{"compound": "B6Ca2Ni3", "space_group": "#65", "method": "r2SCAN", "mean Bader basin volume (Ca) [Å³]": 11.0, "mean Bader basin volume (Ni) [Å³]": 11.9, "mean Bader basin volume (B) [Å³]": 9.6}
{"compound": "AuPd2Rh", "space_group": "#166", "method": "r2SCAN", "mean Bader basin volume (Rh) [Å³]": 14.8, "mean Bader basin volume (Pd) [Å³]": 15.0, "mean Bader basin volume (Au) [Å³]": 16.8}